Q: What does r²SCAN give for beryllium selenide (F4̄3m) (under uniaxial tension along [110], all other stress components relaxed)?
A: The shortest Be-Se distance (among the unstrained crystal's neighbours, at the highest stress) is 2.19 Å and the longest Be-Se distance (among the unstrained crystal's neighbours, at the highest stress) is 2.54 Å.